Computed values

Within r2SCAN, K2Ti4O9 in C2/m (-1.2% uniaxial strain along [010]) (remark: doubtful) is found to have a hole effective mass m_h* harmonically averaged over directions of 5.370 m₀.
RbCrS2O8 in P-3 was studied in PBEsol (remark: doubtful), where its hole effective mass m_h* harmonically averaged over directions equals 8.811 m₀.
Sc4Sb2Se9 in Cm was studied in MS-PBEl, where its hole effective mass m_h* harmonically averaged over directions equals 0.944 m₀.
Within rVV10, Al2B4N3As3 in Amm2 (on the lattice of Ga2B4N3As3) is found to have a hole effective mass m_h* harmonically averaged over directions of 0.429 m₀.